Calculated properties

At the DFT (r2SCAN) level, chromium technetium carbide (Cr₃Tc₂C₄) (R3m) shows an E_f of 0.1 eV/atom.
At the r²SCAN+U level, zinc metavanadate (ZnV₂O₆) (Pbcn) shows an E_f of -2.2 eV/atom.